| formula | system | theory | remark | result |
|---|---|---|---|---|
| vacancy-compensated Al-doped Pca2₁ Hf$_{0.5}$Zr$_{0.5}$O$_2$, Al on 6.25% of cation sites and vacancies on 1.56% of O sites | (001) growth plane, +2% biaxial strain, disorder represented by a single quasi-random Hf$_{15}$Zr$_{15}$Al$_2$O$_{63}$ supercell | HSE06 on r²SCAN+rVV10 geometries | not checked against measurements | computed band gap (counting any defect levels) 5.04 eV |
| wurtzite Ga0.75Sc0.25N with In on 8.33% of the cation sites | stress-free, one quasi-random Ga32Sc12In4N48 cell, lowest unconstrained path found for polarization reversal in 48 formula units | HSE06 on r²SCAN+rVV10 geometries | - | computed band gap (at the transition state) 3.11 eV |